tetragonal (P42/nmc) Hf0.5Zr0.5O2 with Ag on 6.25% of the cation sites and compensating vacancies on 4.69% of the O sites, stress-free, one quasi-random Hf15Zr15Ag2O61 cell; DFT-PBEsol (remark: not checked against measurements; the tetragonal cell is distorted, and is tetragonal only on average); shortest edge of the pseudocubic cell 5.093 Å; middle edge of the pseudocubic cell 5.095 Å; longest edge of the pseudocubic cell 5.146 Å
Ga:ZrO2 in the antipolar Pbca phase, 12.5 cation% Ga, with compensating V_O on 3.12% of O sites, Zr28Ga4O62 SQS supercell, one configuration, matched to the polar phase's (001) plane at 0% biaxial strain, own lowest-energy orientation; r2SCAN+rVV10 (remark: not checked against measurements); shortest edge of the pseudocubic cell 5.040 Å; middle edge of the pseudocubic cell 5.043 Å; longest edge of the pseudocubic cell 5.262 Å
ZrO2 in the antipolar Pbca structure with a cation-site Ce doping level of 6.25%, Zr30Ce2O64 SQS supercell, one configuration, matched to the polar phase's (111) plane at +1% biaxial strain, own lowest-energy orientation; DFT (LDA) (remark: not checked against measurements); shortest edge of the pseudocubic cell 5.050 Å; middle edge of the pseudocubic cell 5.073 Å; longest edge of the pseudocubic cell 5.244 Å
monoclinic (P21/c) Hf0.5Zr0.5O2 with Al on 3.12% and Gd on 3.12% of cation sites and compensating vacancies on 1.56% of O sites, fully relaxed, single Hf15Zr15AlGdO63 SQS; r2SCAN+rVV10 (remark: not checked against measurements); shortest edge of the pseudocubic cell 5.123 Å; middle edge of the pseudocubic cell 5.200 Å; longest edge of the pseudocubic cell 5.268 Å
antipolar orthorhombic (Pbca) Hf0.5Zr0.5O2 with Er on 6.25% of the cation sites and compensating vacancies on 1.56% of the O sites, clamped to the polar phase's (111) plane at -2% biaxial strain, in its own lowest orientation, one quasi-random Hf15Zr15Er2O63 cell; DFT-r2SCAN (remark: not checked against measurements); shortest edge of the pseudocubic cell 5.006 Å; middle edge of the pseudocubic cell 5.074 Å; longest edge of the pseudocubic cell 5.224 Å
tetragonal (P42/nmc) HfO2 with Si on 3.12% of the cation sites and Ce on 3.12% of the cation sites, stress-free, one quasi-random Hf30SiCeO64 cell; DFT (LDA) (remark: not checked against measurements; the tetragonal cell is distorted, and is tetragonal only on average); shortest edge of the pseudocubic cell 5.011 Å; middle edge of the pseudocubic cell 5.032 Å; longest edge of the pseudocubic cell 5.139 Å
ZrO2 in its antipolar Pbca polymorph with 12.5% of the cation sites occupied by Al, 3.12% O vacancies for compensation and a layered dopant arrangement filling adjacent cation planes in turn normal to the polar phase's c direction, unstrained Zr28Al4O62 supercell; DFT (LDA) (remark: not checked against measurements); shortest edge of the pseudocubic cell 4.955 Å; middle edge of the pseudocubic cell 4.983 Å; longest edge of the pseudocubic cell 5.157 Å
HfO2:Y (Pca2₁, 6.25% cation-site substitution, 1.56% of O sites vacant for charge balance), Hf30Y2O63 SQS supercell, one configuration, matched to the polar phase's (001) plane at -3% biaxial strain, own lowest-energy orientation; r2SCAN+rVV10 (remark: not checked against measurements); shortest edge of the pseudocubic cell 4.883 Å; middle edge of the pseudocubic cell 5.087 Å; longest edge of the pseudocubic cell 5.305 Å
Mg:Hf0.75Zr0.25O2 in the antipolar Pbca phase, 6.25 cation% Mg, with compensating V_O on 3.12% of O sites, fully relaxed, single Hf23Zr7Mg2O62 SQS; DFT-PBEsol (remark: not checked against measurements); shortest edge of the pseudocubic cell 5.002 Å; middle edge of the pseudocubic cell 5.077 Å; longest edge of the pseudocubic cell 5.187 Å
Ca:ZrO2 in the antipolar Pbca phase, 6.25 cation% Ca, with compensating V_O on 3.12% of O sites, Zr30Ca2O62 SQS supercell, one configuration, matched to the polar phase's (111) plane at +2% biaxial strain, own lowest-energy orientation; DFT-r2SCAN (remark: not checked against measurements); shortest edge of the pseudocubic cell 5.113 Å; middle edge of the pseudocubic cell 5.173 Å; longest edge of the pseudocubic cell 5.304 Å
Lu:Hf0.5Zr0.5O2 in the antipolar Pbca phase, 6.25 cation% Lu, with compensating V_O on 1.56% of O sites, Hf15Zr15Lu2O63 SQS supercell, one configuration, matched to the polar phase's (111) plane at 0% biaxial strain, own lowest-energy orientation; DFT-r2SCAN (remark: not checked against measurements); shortest edge of the pseudocubic cell 5.042 Å; middle edge of the pseudocubic cell 5.108 Å; longest edge of the pseudocubic cell 5.257 Å
Mg:Hf0.5Zr0.5O2 in the antipolar Pbca phase, 6.25 cation% Mg, with compensating V_O on 3.12% of O sites, Hf15Zr15Mg2O62 SQS supercell, one configuration, matched to the polar phase's (111) plane at +2% biaxial strain, own lowest-energy orientation; DFT-r2SCAN (remark: not checked against measurements); shortest edge of the pseudocubic cell 5.069 Å; middle edge of the pseudocubic cell 5.143 Å; longest edge of the pseudocubic cell 5.260 Å